PET-MAD-S 1.6 (machine-learned potential) gives a neutral H interstitial in SnSi7 (R3m) (32-atom cell, Sn-rich) an E_f of 1.3 eV.
r²SCAN predicts that the Th₂Cu (101) surface (I4/mcm, no. 140) (film thickness 6.7 Å) has a ⟨dNN⟩ of 2.879 Å, a distance between the top and bottom atomic planes of the slab of 5.003 Å and a separation of the closest pair of atoms of 2.776 Å.
LDA gives P_Se (site 1 of 2) in Bi₃Te₂Se (P3m1, no. 156) (sublattice concentration 1/6) (remark: doubtful: it includes the strain energy of another functional's geometry) a substitutional energy of 1.3 eV.
HSE06@PBE gives YAl2N3 (Cmc21) a calculated band gap of 3.6 eV.
PET-OMAD-S (machine-learned potential) predicts that TiTaSi4 (F222) has an average volume per atom of 14 Å3/atom.
GGA-PBE gives the trigonal LiNbO₃ (112̄0) surface (film thickness 10.4 Å) an E_vac − E_VBM of 6.7 eV.
GGA-PBE predicts that neutral V_Nb in HfNbW₂C₃ (R3m, no. 160) (calculated in a cell of 28 atoms) has a mean density of states in a window of roughly ±0.4 eV centred on EF of 0.364 states/eV per atom.
Measurements on bulk GeBiSbTe4 (trigonal, R-3m) find a band gap of 0.2 eV. HSE predicts that a two-dimensional crystal of GeBiSbTe₄ (R3m, no. 160) (2-layer-thick film) has a calculated band gap of 0.0 eV.
GGA-PBE gives the LuF₃ (112̄0) surface (P3̄m1, no. 164) (film thickness 7.7 Å) an electron affinity χ of 1.9 eV.
r2SCAN+rVV10 gives a sheet of NbWS2Se2 (Pm) (2 layers) a mean density of states in a window of roughly ±0.2 eV centred on EF of 0.382 states/eV per atom.
GGA-PBEsol predicts that HfZrGe₂O₈ (I4̄m2, no. 119) has an average volume per atom of 12 Å3/atom.
GGA-PBE gives a (0001)-oriented slab of HfSn₂ (thickness ~13 Å, Si replacing the outermost Sn atoms) a mean density of states in a window of roughly ±0.2 eV centred on EF of 0.636 states/eV per atom.
PET-OMat-S (machine-learned potential) gives Sc₆InGaN₈ (Immm, no. 71) a formation enthalpy of -1.4 eV per atom.
AM05 gives a neutral Si vacancy (site 3 of 3) in Ge2Si3 (P-1) (30-atom cell, Ge-rich) (remark: doubtful: it includes the strain energy of another functional's geometry) an E_f of 2.9 eV.
MACE-MPA-0 (machine-learned potential) predicts that neutral In_Ga (site 1 of 4) in InGaN₂ (P3m1, no. 156) (48-site supercell, all Δμ = 0 relative to the elemental phases) has an E_f of 0.9 eV.
MACE-MPA-0+D3(BJ) (machine-learned potential) predicts that HfTiAs2Br2 (Pm) has a lowest zone-center optical phonon frequency (negative if imaginary) of 77.04 cm^-1.